Calculated properties

crystal; space group; method; result
tetragonal Au3AgLa2Si4; P-4m2; r2SCAN; resistivity times mean free path along worst axis 37.2 ×10⁻¹⁶ Ω m²
La4RhSi3; Pmm2; r2SCAN; "resistivity times mean free path along worst axis 78.0 ×10⁻¹⁶ Ω m²; spin polarisation of current 6 %"
orthorhombic PdNiLa; Immm; r2SCAN; resistivity times mean free path along worst axis 29.8 ×10⁻¹⁶ Ω m²
orthorhombic La4CBiSb; Cmcm; r2SCAN+rVV10; "resistivity times mean free path along worst axis 66.4 ×10⁻¹⁶ Ω m²; spin polarisation of current 20 %"
monoclinic Zn6Pt5Ni; P2/m; r2SCAN; resistivity times mean free path along worst axis 14.4 ×10⁻¹⁶ Ω m²
orthorhombic Nb2Ti3Ge4; Pnma; r2SCAN; resistivity times mean free path along worst axis 55.5 ×10⁻¹⁶ Ω m²
tetragonal Cu2PtY5; I4/mcm; r2SCAN; "resistivity times mean free path along worst axis 31.0 ×10⁻¹⁶ Ω m²; spin polarisation of current -3 %"
CuAu6Sn; P4/mmm; r2SCAN; resistivity times mean free path along worst axis 10.5 ×10⁻¹⁶ Ω m²
tetragonal SnNbRu2; I4/mmm; r2SCAN; resistivity times mean free path along worst axis 55.7 ×10⁻¹⁶ Ω m²
Rh5Zn6Ga; Immm; r2SCAN; resistivity times mean free path along worst axis 25.6 ×10⁻¹⁶ Ω m²
orthorhombic In3Nb12Ta; Pmmm; r2SCAN; resistivity times mean free path along worst axis 18.1 ×10⁻¹⁶ Ω m²
monoclinic Al2ZnY2; C2/m; r2SCAN; "resistivity times mean free path along worst axis 33.1 ×10⁻¹⁶ Ω m²; spin polarisation of current 17 %"